Computed values

formula	symmetry	method	remark	result
LiCa$_2$AgBr$_6$	R3, no. 146	AM05	-	volume 28.6 Å³ per atom
Zr$_3$Ga	Pmmn, no. 59	PET-OMAD-S (machine-learned potential)	-	volume 20.1 Å³ per atom
LiTiZnGa	Pmmm, no. 47	DFT-PBEsol	without LO-TO splitting	top optical phonon 395 cm⁻¹
RuPdNi$_2$Ge$_2$	P4mm, no. 99	DFT-HSE06	-	energy of formation -0.38 eV per atom